Within r²SCAN, the complex formed by a nitrogen monovacancy and aluminum-site beryllium in AlN (aluminum nitride) (Cs geometry, charge q = +1) is found to have a mean distance from Be to 3 N neighbours (for the defect's Be) of 1.709 Å and a net spin moment of 1 μB.
Within r²SCAN, the complex formed by beryllium in an interstitial position and gallium-site iron in GaN (gallium nitride) (Cs geometry, charge q = +2) is found to have a mean distance from Be to 3 N neighbours (for the defect's Be) of 1.673 Å and a net spin moment of 5 μB.